First-principles data

The band of the Hf-N stretch of N bonded to two C and Hf (mixed with the rock of CH3 bonded to C; skeletal bend at N bonded to two C and Hf; the highest in wavenumber of 3 such; one mode per cell) at the reacting site after the step O-H* + Hf(NEtMe)4 → O-Hf(NEtMe)3* + HNEtMe on OH-terminated amorphous SiO2 (4.1 OH nm⁻²) (cell covering 1.5 square nanometres) was studied in r2SCAN+rVV10 (remark: such values missed their lab check in r2SCAN+rVV10; one small patch, and a learned potential made the glass; the product may have lower forms), where its harmonic vibrational frequency equals 577 1/cm and its vibrational wavenumber in the harmonic approximation with hydrogen exchanged for deuterium equals 503 1/cm. The band of the rock of BH2 bonded to two Ge (one mode per cell) at the reacting site after the step BH3(g) → BH2* + H* (at the two atoms of one dimer (bare Ge and bare Ge)) on bare Si(001)-2×1 (cell covering 2.4 square nanometres) was studied in r2SCAN+rVV10 (remark: the product may have lower forms), where its harmonic vibrational frequency equals 598 1/cm and its vibrational wavenumber in the harmonic approximation with hydrogen exchanged for deuterium equals 454 1/cm.